First-principles data

Crystal; Space group; Case; experimental value; Method; Result
PbLa2S4; I-42d; -; -; strained cells' levels (r2SCAN, without spin-orbit coupling); hole deformation potential Ξ_h 1.3 eV
Ca2SnO4; Pbam; -; band gap = 5.05 eV; HSE; "theoretical E_g^dir 4.56 eV; theoretical band gap including spin-orbit coupling 4.49 eV"
MoB2; P63/mmc; -; MoB2 (phase not stated): formation enthalpy = -0.332 eV/atom (298 K); r2SCAN+rVV10; ΔH_f -0.35 eV/atom
ordered Mg0.5Hg0.5Te; I-42d; temperature: 300; -; r2SCAN+rVV10; "largest principal value of the r2SCAN BTE lattice thermal conductivity tensor at 300 K 0.70 W m-1 K-1; isotopically pure average lattice thermal conductivity at 300 K (r2SCAN, BTE) 0.67 W m-1 K-1; proportion of heat-carrying phonon scattering due to four-phonon interactions in an r2SCAN BTE calculation at 300 K 37.0 %; phonon mean free path at which the normalized cumulative κ_L reaches 0.5 (BTE with r2SCAN, T = 300 K) 20.7 nm; BTE-calculated LTC along the a axis at 300 K using r2SCAN 0.64 W m-1 K-1; lattice thermal conductivity along the b axis at 300 K (BTE, r2SCAN) 0.64 W m-1 K-1"
pyrochlore Y2Ti2O7; Fd-3m; gap: G0W0; -; MPB, on r2SCAN with the gap of G₀W₀@r2SCAN; minimum wavelength for anomalous GVD in a waveguide 611 nm
AgReF6; P42/mcm; -; -; r²SCAN; theoretical energy band gap 0.47 eV
TlYP2Se6; P21; (10-2) surface; -; r2SCAN+rVV10; E_surf 0.38 J m-2
Zr2N2Se; P63/mmc; -; -; r²SCAN; largest principal value of the r2SCAN BTE lattice thermal conductivity tensor at 300 K 21.30 W m-1 K-1
Ta4Nb2C5; C2/m; -; -; phonons alone in r2SCAN, at 300 K; mean free path of conduction electrons at 300 K with the r2SCAN meta-GGA 5.7 nm
KAg3In2; Cmcm; -; -; r²SCAN; ΔH_f -0.09 eV/atom
SrNb2O6; P21/c; -; -; r2SCANh; ΔH_f -3.14 eV/atom
SrMgBi2; I4/mmm; -; -; r²SCAN; theoretical energy band gap 0.00 eV